Computed values

| Formula | System | Theory | Hirshfeld charge on the Ru in the first reactant [e] | Cl-Cl distance (reacting bond in the second reactant) [Å] | Cl-Cl Mayer bond order (reacting bond in the second reactant) | Hirshfeld charge on the Cl at the reaction site in the second reactant [e] |
|---|---|---|---|---|---|---|
| gas-phase oxidative addition Ru(tmm)(CO)2 + Cl2 → Ru(tmm)Cl2(CO)2 | tmm: trimethylenemethane | ωB97X-D3(BJ) | 0.34 | 1.98 | 1.10 | 0 |